- ordered In₀.₅Ga₀.₁₂₅Al₀.₃₇₅N (Cm), neutral point defect Va_N (site 6 of 8), 32-atom cell, from the pure elements: r2SCAN meta-GGA formation energy 1.98 eV
- CaCO₃-IIIb, neutral point defect Va_Ca (8-fold site), 40-atom cell, from the pure elements: r2SCAN meta-GGA formation energy 10.66 eV
- YCu₂As₂ (P3̄m1), neutral point defect Va_Y, 30-atom cell, from the pure elements: r2SCAN meta-GGA formation energy 5.24 eV
- Mg₂AuAg (P4/mmm), neutral point defect Mg_Au, 32-atom cell, from the pure elements: SevenNet-0 (machine-learned potential) (remark: doubtful: it relaxed to a cell whose proportions differ from the given one's by over 8%) formation energy 1.17 eV
- Mo₃SnS₅Se₃ (P3m1), neutral point defect Sn_S (site 1 of 5), 36-atom cell, from the pure elements: r2SCAN+D3(BJ) formation energy 3.10 eV
- NbPd₉Al₂ (P4/mmm), neutral point defect Va_Nb, 48-atom cell, from the pure elements: r2SCAN meta-GGA (remark: doubtful: the cells may differ in a second way, such as a distortion that only some of them made, so their differences needn't come from the stated change) formation energy 2.58 eV
- ScTiAl₆ (P4/mmm), neutral point defect Va_Al (next to 8 Al, 2 Sc and 2 Ti), 32-atom cell, from the pure elements: TM (remark: doubtful: it includes the strain energy of another functional's geometry) formation energy 1.54 eV
- ordered Ti₅Ge₁.₅Si₁.₅ (P6̄2m), neutral point defect Va_Ge, 32-atom cell, from the pure elements: HSE06 hybrid DFT (remark: doubtful: it includes the strain energy of another functional's geometry) formation energy 4.35 eV